formula; system; functional; remark; result
interstitial N₂ molecule in InGaZnO₄ (amorphous, low density, 4.75 g/cm³); at a site next to a void, relaxing in charge state 0 to molecular N₂ with one N not bonded to any metal and the other bonded to Zn at 2.39 Å, Fermi level at the CBM, relative to N₂ gas; r2SCAN meta-GGA; "a learned potential made the glass; not checked against measurements; without dispersion; one site in one model"; formation energy of the defect in the 0 charge state -0.22 eV
Mo(cyclo[CCHCHCHCH])/Mo(321); -; RPBE//rev-vdW-DF2; the same calculation in rev-vdW-DF2 missed its lab check; formation energy E_f with respect to solid molybdenum and gaseous CH₄ and H₂ 5.96 eV
C2 adsorbate on Ru(10-11); -; rev-vdW-DF2; this method missed its lab check; formation energy relative to CH₄(g) and H₂(g) 2.58 eV
IrAl(110) slab with Al/Ir termination carrying adsorbed Al(N(CH₃)₂)2; -; RPBE//rev-vdW-DF2; the same calculation in rev-vdW-DF2 missed its lab check; E_form using solid Al and CH₄, NH₃ and H₂ gases as references 2.71 eV